Calculated properties

Fe2B2O5 (P-1, no. 2) by DFT (r2SCAN) => total magnetic moment per atom 0.00 μB/atom
Cu4TiTe2 (R-3m, no. 166) by rev-vdW-DF2 => total magnetic moment per atom 0.14 μB/atom
InPt4Tm (F-43m, no. 216) by DFT-PBE (remark: 4f moments left out) => total magnetic moment per atom 0.00 μB/atom
Mg2YSi2 (P42/mnm, no. 136) by DFT (r2SCAN) => total magnetic moment per atom 0.00 μB/atom
NaAg3SeS (P-6m2) by DFT (r2SCAN) => total magnetic moment per atom 0.00 μB/atom
MnTiSb2 (P-3m1, no. 164) by DFT-PBE => total magnetic moment per atom 0.92 μB/atom
Pt6RuMn (Fm-3m, no. 225) by DFT (r2SCAN) => total magnetic moment per atom 0.00 μB/atom
vacancy-ordered double perovskite PdRb2Br6 (Fm-3m, no. 225) by optB86b-vdW => total magnetic moment per atom 0.00 μB/atom
Li2CsCl3 (P-4m2, no. 115) by r2SCAN+rVV10 => total magnetic moment per atom 0.00 μB/atom
Fe2ReV (F-43m, no. 216) by DFT (r2SCAN) => total magnetic moment per atom 1.19 μB/atom
Gd5Na2Rb3O10 (P-1, no. 2) by DFT (r2SCAN) (remark: the magnetic order is undecided) => total magnetic moment per atom 0.35 μB/atom
NbTa2N3 (P-62m, no. 189) by DFT (r2SCAN) => total magnetic moment per atom 0.00 μB/atom
Ni2NaK3As4 (Pmmn, no. 59) by r2SCAN+rVV10 => total magnetic moment per atom 0.00 μB/atom
ScAsTe (P4/nmm) by DFT-PBE => total magnetic moment per atom 0.00 μB/atom
CuInTe2 (I-42d) by DFT-PBE => total magnetic moment per atom 0.00 μB/atom
HfLa2O5 (C2/c, no. 15) by DFT (r2SCAN) => total magnetic moment per atom 0.00 μB/atom